Simulation summary

Task: estimate the r2SCAN result for Sb-121 Moessbauer spectrometry of Sb₃Sc₄ (space group C2/m).
Answer: average isomer shift relative to InSb 1.55 mm/s

Q: What does r2SCAN give for O₄SmTa (space group C2/c)?
A: The modulus of rigidity is 72.6 GPa, the Young's modulus (Y) is 189 GPa, the Poisson's ratio is 0.30, the D_calc is 8.51 g cm⁻³, the bulk modulus is 154 GPa and the A^U is 0.31.
Experiment gives O4SmTa (C2/c) a density of 8.55 g/cm³ (X-ray diffraction).

Q: What does r2SCAN give for Al₂Ca₃ (space group C2/c)?
A: The plasma frequency ωp is 2.74 eV, the Fermi velocity vF (rms) is 3.85 ×10⁵ m/s, the figure of merit ρ0λ is 27.3 ×10⁻¹⁶ Ω m², the lowest plasma frequency ωp is 2.50 eV, the maximum plasma frequency is 3.06 eV and the resistivity × MFP along the best axis is 24.6 ×10⁻¹⁶ Ω m².

Task: estimate the r²SCAN+rVV10 result for ClI₇Pu₃ (space group P3m1).
Answer: minimum Pu–Cl interatomic distance 2.84 Å and minimum Pu–I interatomic distance 3.11 Å

Q: What does r2SCAN give for AsCa₄Ge (space group P4/mmm)?
A: The modulus of rigidity is 26.5 GPa, the Young's modulus (Y) is 65.3 GPa, the Poisson's ratio is 0.23, the D_calc is 2.90 g cm⁻³, the bulk modulus is 40.8 GPa and the A^U is 0.62.

Q: What does r²SCAN+rVV10 give for Na₂Se₃Sn (space group P2₁/c)?
A: The effective hole mass along the crystallographic c axis is 0.48 m0, the b-axis hole effective mass is 1.6 m0 and the hole effective mass perpendicular to the bc plane is 2.5 m0.

Task: estimate the HSE06 result for Cs₂SbTl (space group P2₁/m).
Answer: computed band-gap energy 0.83 eV

Task: estimate the r2SCAN result for YAg2 (space group I4/mmm).
Answer: 400–700 nm absorption cross section per volume of a sphere in water in the small-particle limit 20 μm²/μm³ and 700–1350 nm absorption cross section per volume of a sphere in water in the small-particle limit 7.2 μm²/μm³